First-principles data

At the DFT-r2SCAN level, a complex of sulfur at the oxygen position and tin at the silicon position in α-quartz SiO2 (spin magnetic moments of 0 and 1 μB in charge states +2 and +1, respectively, metastable in charge state +1) (remark: it has rearranged away from the named sites; one charge is never the lowest (negative U)) shows a mass-weighted displacement ΔQ between the charge states (+2/+1) of 7.90 amu^½ Å and a largest displacement of an atom between the charge states (+2/+1) of 0.73 Å.
At the DFT-HSE06 level, mercury at the aluminum position in alpha-Al2O3 (total spin moment of 1 μB in the -2 charge state and 0 μB in the -3 charge state) shows a mass-weighted displacement ΔQ between the charge states (-2/-3) of 2.48 amu^½ Å and a largest displacement of an atom between the charge states (-2/-3) of 0.15 Å.
At the DFT-r2SCAN level, Al on Si's site next to C on Si's site in beta-Si3N4 (P63/m) (net spin 1 μB at charge 0 and 0 μB at charge -1, in a metastable form at charge 0) shows a mass-weighted displacement ΔQ between the charge states (0/-1) of 0.97 amu^½ Å and a largest displacement of an atom between the charge states (0/-1) of 0.09 Å.
According to DFT-r2SCAN, B on Al's site next to a vacancy of N in wurtzite AlN (P63mc) (net spin 1 μB at charge -2 and 0 μB at charge -3, in a metastable form at charge -2) (remark: it has rearranged away from the named sites; one charge is never the lowest (negative U); the same atoms are lower as another defect) has a mass-weighted displacement ΔQ between the charge states (-2/-3) of 1.97 amu^½ Å and a largest displacement of an atom between the charge states (-2/-3) of 0.29 Å.
According to DFT-r2SCAN, a complex of aluminum at the zirconium position and hydrogen in an interstitial position in ZrHfO4 (Pc) (total spin moment of 1 μB in the +1 charge state and 0 μB in the 0 charge state) (remark: the same atoms are lower as another defect; one charge would lose its carrier to a band) has a mass-weighted displacement ΔQ between the charge states (+1/0) of 3.22 amu^½ Å and a largest displacement of an atom between the charge states (+1/0) of 0.30 Å.
According to DFT-r2SCAN, a complex of arsenic at the nitrogen position and a native nitrogen interstitial in wurtzite GaN (P63mc) (total spin moment of 1 μB in the +2 charge state and 0 μB in the +1 charge state) (remark: it has rearranged away from the named sites; one charge is never the lowest (negative U); the pair isn't bound at some charges) has a mass-weighted displacement ΔQ between the charge states (+2/+1) of 1.90 amu^½ Å and a largest displacement of an atom between the charge states (+2/+1) of 0.13 Å.
According to DFT-HSE06, Al replacing Ga near the interface of an amorphous Al2O3 layer on amorphous InGaZnO4 (layer: amorphous InGaZnO4, distance from interface 1: 2.2 Å, bonded atoms: 5 O) (remark: one site in one model; a metastable level; includes a wider rearrangement of the stack; involves a charge at which the stack's own anions bond to each other; this method missed its lab check; includes rebonding) has a mass-weighted displacement ΔQ between the charge states (+2/+1) of 12.3 amu^½ Å.
At the HISS level, a substitutional sodium impurity in C (Fd-3m) (spin magnetic moments of 0 and 1 μB in charge states +1 and 0, respectively, metastable in charge state 0) (remark: the spin is unsure; may be a broken-symmetry spin state) shows a mass-weighted displacement ΔQ between the charge states (+1/0) of 1.57 amu^½ Å and a largest displacement of an atom between the charge states (+1/0) of 0.28 Å.
At the DFT-r2SCAN level, mercury at the tin position in rutile SnO2 (P42/mnm) (total spin moment of 2 μB in the 0 charge state and 1 μB in the -1 charge state) shows a mass-weighted displacement ΔQ between the charge states (0/-1) of 1.39 amu^½ Å and a largest displacement of an atom between the charge states (0/-1) of 0.13 Å.
At the DFT-HSE06 level, Os on Ti's site in rutile TiO2 (P42/mnm) (net spin 1 μB at charge +3 and 2 μB at charge +2) (remark: depends on the cell's size) shows a mass-weighted displacement ΔQ between the charge states (+3/+2) of 1.66 amu^½ Å and a largest displacement of an atom between the charge states (+3/+2) of 0.07 Å.
According to DFT-r2SCAN, a complex of nitrogen at the oxygen position and an oxygen vacancy in m-HfO2 (3-fold Hf-coordinated O site (mean distance 2.08 Å) and 3-fold Hf-coordinated O site (mean distance 2.08 Å), total magnetic moment 1 μB for q = +2 and 0 μB for q = +1, metastable configuration for q = +1) (remark: one charge is never the lowest (negative U)) has a mass-weighted displacement ΔQ between the charge states (+2/+1) of 2.95 amu^½ Å and a largest displacement of an atom between the charge states (+2/+1) of 0.14 Å.
According to DFT-HSE06, a single O vacancy in the near-interface region of an amorphous SiO2/(010)-oriented β-Ga2O3 structure (site in the amorphous SiO2 film, 0.4 Å off interface 1, bonds to 2 gallium and 1 silicon) (remark: one site in one model; not converged with the cell's size; this method missed its lab check; includes rebonding) has a mass-weighted displacement ΔQ between the charge states (+2/0) of 18.5 amu^½ Å.
According to HISS, interstitial H in zinc-blende GaP (F-43m) (net spin 1 μB at charge 0 and 0 μB at charge -1, in a metastable form at charge -1) (remark: one charge is never the lowest (negative U)) has a mass-weighted displacement ΔQ between the charge states (0/-1) of 2.51 amu^½ Å and a largest displacement of an atom between the charge states (0/-1) of 0.25 Å.
At the DFT-r2SCAN level, germanium at the silicon position in Si2N2O (Cmc21) (total spin moment of 1 μB in the -1 charge state and 0 μB in the -2 charge state) (remark: one charge is never the lowest (negative U); it has rearranged away from the named sites; the same atoms are lower as another defect) shows a mass-weighted displacement ΔQ between the charge states (-1/-2) of 10.41 amu^½ Å and a largest displacement of an atom between the charge states (-1/-2) of 1.14 Å.
According to DFT-HSE06, a complex of magnesium at the zinc position and an oxygen vacancy in zincite (ZnO) (total spin moment of 1 μB in the +1 charge state and 0 μB in the 0 charge state) (remark: one charge is never the lowest (negative U); the pair isn't bound at some charges) has a mass-weighted displacement ΔQ between the charge states (+1/0) of 5.03 amu^½ Å and a largest displacement of an atom between the charge states (+1/0) of 0.33 Å.
At the HISS level, a complex of silicon on the carbon site and hydrogen in an interstitial position in 4H-SiC (cubic-like C lattice site (k), N↑ − N↓ = 0 at charge +1 and 1 at charge 0 (moments in μB), local-minimum but not lowest-energy structure at charge 0) (remark: one charge is never the lowest (negative U)) shows a mass-weighted displacement ΔQ between the charge states (+1/0) of 1.18 amu^½ Å and a largest displacement of an atom between the charge states (+1/0) of 0.42 Å.
At the DFT-r2SCAN level, rhenium at the titanium position in tetragonal TiSrO3 (I4/mcm) (total spin moment of 0 μB in the +3 charge state and 1 μB in the +2 charge state) (remark: depends on the cell's size; may include a distortion of the host itself) shows a mass-weighted displacement ΔQ between the charge states (+3/+2) of 1.57 amu^½ Å and a largest displacement of an atom between the charge states (+3/+2) of 0.08 Å.
According to DFT-r2SCAN, a silicon vacancy in zircon (ZrSiO4) (total spin moment of 1 μB in the -3 charge state and 0 μB in the -4 charge state) (remark: one charge is never the lowest (negative U)) has a mass-weighted displacement ΔQ between the charge states (-3/-4) of 3.00 amu^½ Å and a largest displacement of an atom between the charge states (-3/-4) of 0.21 Å.
According to DFT-r2SCAN, Zn on In's site next to interstitial H in bixbyite In2O3 (Ia-3) (on the In site with 6 O neighbours at a mean 2.19 Å, net spin 1 μB at charge +1 and 0 μB at charge 0, in a metastable form at charge +1) has a mass-weighted displacement ΔQ between the charge states (+1/0) of 1.20 amu^½ Å and a largest displacement of an atom between the charge states (+1/0) of 0.08 Å.
At the DFT-HSE06 level, interstitial O near the interfaces of SiO2 on 4H-SiC(0001) and (000-1) (7.2 Å into 4H-SiC from interface 1, Si face (0001) of 4H-SiC against SiO2, bonded to 1 C + 2 Si at charge +2 and to 4 Si at charge -2) (remark: one site in one model; one charge is only metastable; this method missed its lab check; includes rebonding) shows a mass-weighted displacement ΔQ between the charge states (0/-1) of 7.4 amu^½ Å.
According to DD-r2SCAN, a complex of zinc at the gallium position and hydrogen in an interstitial position in β-Ga2O3 (C2/m) (Ga site surrounded by 4 O atoms averaging 1.84 Å away, m_tot(q = +1) = 1 μB, m_tot(q = 0) = 0 μB) has a mass-weighted displacement ΔQ between the charge states (+1/0) of 2.70 amu^½ Å and a largest displacement of an atom between the charge states (+1/0) of 0.19 Å.
At the DD-r2SCAN level, a complex of tin at the gallium position and an indium vacancy in ZnGaInO4 (P2/m) (cations ordered, In site, first shell of 6 O with mean distance 2.19 Å, m_tot = 2 μB at q = 0 and 1 μB at q = -1) (remark: one charge is never the lowest (negative U); the same atoms are lower as another defect) shows a mass-weighted displacement ΔQ between the charge states (0/-1) of 3.09 amu^½ Å and a largest displacement of an atom between the charge states (0/-1) of 0.20 Å.
At the DFT-HSE06 level, a Ga vacancy near the interface of a HfO2 layer on a GaN(0001) substrate (GaN side of interface 1, the Ga-face (0001) of GaN facing HfO2, 6.1 Å in, 4 N neighbours) (remark: one site in one model; the defect moves or rebonds away from this site; this method missed its lab check; includes rebonding) shows a mass-weighted displacement ΔQ between the charge states (+3/0) of 13.0 amu^½ Å.
According to DFT-HSE06, Bi on Si's site next to interstitial C in diamond cubic Si (Fd-3m) (net spin 0 μB at charge +1 and 1 μB at charge 0, in a metastable form at charge 0) has a mass-weighted displacement ΔQ between the charge states (+1/0) of 1.70 amu^½ Å and a largest displacement of an atom between the charge states (+1/0) of 0.26 Å.